Simulation summary

[DFT-PBE] CaOs4B4 (P42/n): ρ = 12.21 g/cm3, E_coh = 6.99 eV per atom, DOS at EF = 0.89 per eV per atom
[r²SCAN+U] Mn2(SO4)3 (P-1): largest atom-resolved magnetic moment = 3.40 μ_B, saturation magnetization = 0.00 T, magnetic energy difference ΔE = E_other − EFM (lowest-energy other order) = -3 meV per magnetic atom
[DFT-r2SCAN] orthorhombic YKF4 (No. 63): ρ = 2.86 g/cm3, E_coh = 5.36 eV per atom [experiment: YKF4 (trigonal, P31): density = 3.49 g/cm³ (300 K)]
[DFT-r2SCAN] triclinic Na4GeO4 (No. 1), no spin: theoretical minimum vertical gap between the valence and conduction bands = 3.21 eV
[r²SCAN+U] triclinic VCrMnO6 (No. 2), element: Li: average Li intercalation voltage = 3.76 V, Li insertion capacity = 52 mAh/g
[DFT-PBE] Na3NbO4 (P2/c): heat of formation = -2.20 eV per atom
[DFT-r2SCAN] hexagonal Ca2Ba (No. 194): ρ = 2.43 g/cm3, E_coh = 1.99 eV per atom
[r²SCAN+D4] triclinic H2Cl2O5 (No. 1): ρ = 2.05 g/cm3